Computed values

Task: estimate the r²SCAN+U result for CaNiO2 [Fd-3m].
Answer: smallest separation ΔE_min to the next band for near-edge hole states 0.00 eV, smallest principal effective mass of holes 1.49 m0, highest hole effective mass in any crystal direction 1.49 m0, energy separation to the next band at the valence band maximum 0.00 eV, splitting between the spin-up and spin-down conduction band minima 0.10 eV and depth of the highest opposite-spin valence state below the valence band maximum 0.51 eV

Task: estimate the DFT (r2SCAN) result for Ba2(NO3)(OH)3 [P-62m].
Answer: electronic contribution to the dielectric constant from r2SCAN 2.78

Q: What does DFT (r2SCAN) give for ordered In0.25Ga0.75As0.25P0.75 [Cm]?
A: The electronic contribution to the dielectric constant from r2SCAN is 10.01.

Q: What does PBEsol with the coupling to phonons give for La5ThIn2 [I4/mmm]?
A: The γ is 74.48 mJ/(mol K²).

Task: estimate the DFT (r2SCAN) result for CaSn2O5 [Cmcm] (remark: or more).
Answer: highest hole effective mass in any crystal direction 50 m0

Task: estimate the DFT (r2SCAN) result for FeCu2P2 [C2/m].
Answer: rms group velocity of electrons at the Fermi energy 4.48 10⁵ m/s and majority-spin plasma frequency squared minus minority-spin plasma frequency squared 0.0 eV²

Task: estimate the r²SCAN+rVV10 with independent particles and HSE06's gap, at long wavelengths result for ordered Ta0.5Nb0.5Cl4 [C2].
Answer: independent-particle birefringence Δn in the long-wavelength limit 0.343 and n(0) (IPA) 2.19

Q: What does DFT (r2SCAN) give for CsNaCdO2 [I-4m2]?
A: The ΔHf is -1.26 eV per atom.

Q: What does hybrid DFT (HSE06) give for AsPO4 [P2_1]?
A: The ε_inf is 3.08, the lowest zone-centre optical mode frequency is 58 cm⁻¹ and the highest phonon frequency at Γ with the non-analytical term correction is 1267 cm⁻¹.

Task: estimate the DFT (r2SCAN) result for Li4Si [I4/m].
Answer: electron–phonon coupling constant times mean square phonon energy in r2SCAN 198 meV² and logarithmic average phonon frequency ω_log in r2SCAN 22.5 meV

Q: What does DFT (r2SCAN) give for Hf2SnB3 [P-6m2]?
A: The magnetic moment is 0.00 μB/atom.

Q: What does DFT (r2SCAN) give for yttrium palladium borocarbide (YPd2B2C) [I4/mmm]?
A: The plasma energy ħω_p (r2SCAN) is 5.04 eV, the ρ(300 K) for 8 nm × 8 nm wire from r2SCAN is 69.4 μΩ-cm, the phonon-limited resistivity at 77 K from the Ziman formula (r2SCAN) is 8.92 μΩ-cm, the temperature coefficient of the phonon-limited resistivity at room temperature is 0.39 % per K, the r2SCAN Drude scattering time τ at room temperature is 3.1 fs and the r2SCAN electrical resistivity anisotropy ratio (max/min) is 1.11.

Task: estimate the DFT (r2SCAN) result for ordered Mg0.125Cd0.625Zn0.25 [Amm2].
Answer: ρ 7.61 g cm⁻³, formation energy with respect to competing phases 96 meV/atom, cohesion energy 1.22 eV per atom and density of states at the Fermi level 0.28 per eV per atom

Q: What does a calculation of effective masses (r²SCAN on HSE06+D3's structure, without spin-orbit coupling) give for Sn2SeS [Pmc21]?
A: The smallest principal effective mass of holes is 0.18 m0, the highest hole effective mass in any crystal direction is 1.20 m0, the energy separation to the next band at the valence band maximum is 0.58 eV, the minimum energy separation to the next conduction band for states near the CBM is 0.61 eV and the smallest separation ΔE_min to the next band for near-edge hole states is 0.25 eV.

Task: estimate the hybrid DFT (HSE06) result for CaMg3GeN4 [Cm].
Answer: calculated minimum direct energy gap 2.37 eV, ρ 3.50 g cm⁻³ and formation energy with respect to competing phases 48 meV/atom

Q: What does r²SCAN+rVV10 give for Cs2SbAs2 [C2/m]?
A: The volume per atom is 40.9 Å³ per atom.

Task: estimate the DFT (PBE) result for CaTlGa [P6_3mc].
Answer: ΔHf -0.36 eV per atom

Task: estimate the r²SCAN+rVV10 result for RbBaInI4 [I2_12_12_1].
Answer: ρ 4.81 g cm⁻³, formation energy with respect to competing phases 26 meV/atom and cohesion energy 3.16 eV per atom

Q: What does DFT-LDA give for WReTe2 [Pm]?
A: The ρ is 10.22 g cm⁻³ and the density of states at the Fermi level is 0.27 per eV per atom.

Task: estimate the rev-vdW-DF2 result for aluminum oxyiodide (AlOI) [Pmmn].
Answer: ρ 4.87 g cm⁻³ and formation energy with respect to competing phases 174 meV/atom

Q: What does a learned potential, quasi-harmonic to first order, on a structure that the potential relaxed and DFT didn't give for Zr5Pb3N [P6_3/mcm]?
A: The mean linear thermal expansivity at room temperature calculated with a machine-learned force field (MLFF) is 9.8 ×10⁻⁶ K⁻¹, the linear thermal expansivity α averaged over 300–1000 K with a machine-learned force field is 10.2 ×10⁻⁶ K⁻¹, the thermodynamic Grüneisen parameter at room temperature computed with a machine-learned interatomic potential is 1.87, the (∂P/∂T)_V at room temperature from a machine-learned interatomic potential is 3.60 MPa/K, the lattice thermal expansion coefficient (1/a)(da/dT) at room temperature with an ML potential is 7.3 ×10⁻⁶ K⁻¹ and the linear thermal expansion coefficient along the b axis at room temperature from a machine-learned potential is 7.3 ×10⁻⁶ K⁻¹.

Q: What does r²SCAN+rVV10 give for Cs2Au3Hg [Pmma]?
A: The width of the spectral range with hyperbolic behavior is 0.00 eV, the CIE 1976 a,b chroma is 1, the L* is 72, the CIELAB a* is -1, the b* is -1 and the minimum ħω_p over polarizations is 2.05 eV.

Q: What does DFT (r2SCAN) give for KIn5S8 [C2/m]?
A: The volume per atom is 24.0 Å³ per atom.

Q: What does r²SCAN+rVV10 give for K2SnH6 [Fm-3m]?
A: The magnetic moment is 0.00 μB/atom.

Q: What does r²SCAN+rVV10 give for (HF)3(NF3) [P2_1]?
A: The ρ is 2.02 g cm⁻³, the formation energy with respect to competing phases is 11 meV/atom and the cohesion energy is 2.94 eV per atom.

Task: estimate the DD-r²SCANH with spin-orbit coupling result for Cd5(BO3)3F [Cm].
Answer: Eg^dir − Eg (DD-r2SCANH) 0.07 eV

Q: What does r²SCAN+rVV10 give for NdSbTe [P4/nmm]?
A: The ρ is 7.34 g cm⁻³, the formation energy with respect to competing phases is -109 meV/atom and the density of states at the Fermi level is 0.18 per eV per atom.

Q: What does hybrid DFT (HSE06) give for K4TeSe2 [R-3m]?
A: The calculated band gap Eg is 2.15 eV.

Q: What does hybrid DFT (HSE06) give for ordered SrSn0.5Si0.5O3 [Fm-3m]?
A: The calculated band gap Eg is 3.68 eV.

Task: estimate the a learned potential, which relaxed it where DFT didn't result for NbTl3SiP [P4/nmm].
Answer: MLIP-optimized volume 21.44 Å³ per atom, formation energy after relaxation with a machine-learned potential only -0.291 eV per atom and energy above the convex hull after relaxation with a machine-learned potential alone 79 meV/atom

Task: estimate the hybrid DFT (HSE06) result for ordered Sr0.5Ca0.5TiO3 [Cmcm].
Answer: calculated minimum direct energy gap 3.62 eV

Q: What does DFT (r2SCAN) give for GdOsH4 [C2221] (remark: the magnetic order is undecided)?
A: The largest atomic magnetic moment is 6.89 μ_B, the magnetization is 1.49 T, the magnitude of the spin polarisation P at the Fermi energy is 17 % and the energy of the lowest non-ferromagnetic order relative to the ferromagnetic state is 1 meV per magnetic atom.